formula; case; method; remark; result
aminated monoclinic HfO2(001), with 3.8 bridging NH2 and 3.8 bridging OH per nm², after adding 3.8 HF per nm²; one impact of a neutral 25 eV Ar atom, incident along the normal, on a line that passes 0.12 Å from F 0.3 Å above the top and 1.94 Å from Hf 0.8 Å below the top, slab at 0 K; r²SCAN molecular dynamics; "not checked against measurements; one trajectory, not a mean"; number of the slab's bonds left broken 0.00
amorphous SiO2 with 4.1 Si-CH3 per nm²; one impact of a neutral 15 eV Ar atom, incident along the normal, aimed at a point 0.1 Å from the middle of the widest gap between the top atoms, on a line that passes 1.83 Å from O 1.7 Å below the top and 1.53 Å from O 2.5 Å below the top, slab at 0 K; r²SCAN molecular dynamics; "not checked against measurements; one trajectory, not a mean; a learned potential made the glass"; number of the slab's bonds left broken 0.00
H-passivated 2×1 Si(100) surface with each dimer atom capped by a single H; one impact of a neutral 15 eV Ar atom, incident along the normal, aimed at a point 0.1 Å from the middle of the widest gap between the top atoms, on a line that passes 1.91 Å from Si 1.2 Å below the top and 0.15 Å from Si 2.5 Å below the top, slab at 0 K; RPBE molecular dynamics; "not checked against measurements; one trajectory, not a mean"; "number of the slab's bonds left broken (between the atoms that remain, after relaxing) 2; number of new bonds in the slab (between the atoms that remain, after relaxing) 0.00"